- YCoGe$_{2}$ [Cmcm], (100) face, t$_{film}$ = 10.2 Å: SG4 (remark: doubtful: it includes the strain energy of another functional's geometry) E$_{surf}$ 1.60 J/m²
- Rh$_{4}$Ni$_{2}$In$_{2}$BC [I4/mmm]: PBEsol volume 12.8 Å³/atom
- InGa3P4 [Amm2], Ge substituting for P (next to 4 Ga), 1 in 16: MACE-MPA-0 (machine-learned potential) substitution energy 0.69 eV
- MgHf2Ir3 [P4/mmm], (101) surface, 9.0 Å film: HSE06 work function 3.57 eV
- Rb$_{2}$VF$_{2}$Br$_{4}$ [I4/mmm]: PBEsol+DMFT theoretical band-gap energy 0.00 eV
- AgAlO$_{2}$, film with its surfaces parallel to the (100) planes, thickness ~11 Å, Au replacing the outermost Ag atoms: PBEsol CBM depth below vacuum 4.44 eV
- Ba$_{3}$ScNb$_{2}$O$_{9}$ [P-3m1], La substitutional on Ba (site 2 of 2), on 1 of 6 sublattice sites: SCAN+rVV10 density of states within about 0.4 eV of the Fermi energy 0.252 states/eV per atom
- GaAl$_{4}$PSb$_{4}$ [Imm2], (100) face, t$_{film}$ = 4.3 Å: HSE06 E$_{surf}$ 0.50 J/m²
- FePdP [P4/nmm], As substitutional on P, on 1 of 8 sublattice sites: HSE06 spin polarization ratio near the Fermi energy -5.72 %, cell spin magnetic moment 14.96 Bohr magnetons, largest atomic spin magnetic moment 2.582 Bohr magnetons
- AgCuGa4 [P4/mmm], (101) surface, 6.8 Å film: HSE06 (remark: doubtful: it includes the strain energy of another functional's geometry) E$_{surf}$ 0.78 J/m²
- Ba$_{3}$Pd$_{2}$Zn$_{4}$ [C2/m]: r²SCAN+SOC volume 27.1 Å³/atom
- full-Heusler TiMn$_{2}$Ge [Fm-3m], (110) face, t$_{film}$ = 8.2 Å: r2SCAN (remark: doubtful) work function 4.41 eV